Formula & System & Theory & Newly formed Cu–N bond distance in product 1 [Å] & MBO(Cu–N) for the new bond in the first product & Hirshfeld atomic charge of copper in product 1 [e] & Newly formed H–N bond distance in product 2 [Å] & Mayer bond order of the second product's new hydrogen–nitrogen bond \\
\hline
gas-phase protolysis Cu(iPr-amd) + HN(CH3)2 → Cu(N(CH3)2) + HiPr-amd & HiPr-amd: N,N'-diisopropylacetamidine, iPr-amd: N,N'-diisopropylacetamidinate & ωB97X-D3(BJ) & 1.83 & 0.94 & 0.36 & 1.01 & 0.98 \\